r2SCAN shifted to the HSE06 gap run on K2Sn(BO3)2 [#166] finished: refractive index at 589 nm (across c) = 1.69, refractive index at 589 nm (along c) = 1.63